Calculated properties

Task: estimate the PBEsol result for In$_{2}$CTe in R3m (-2% equibiaxial strain in (0001)).
Answer: strain-induced change in total energy 9.920 meV atom⁻¹ and average in-plane stress (tensile positive) -3.145 GPa

Task: estimate the r2SCAN result for Sc$_{2}$InAlN$_{4}$ in Pmmm (at 20 GPa).
Answer: calculated E$_{g}$ (direct) 1.200 eV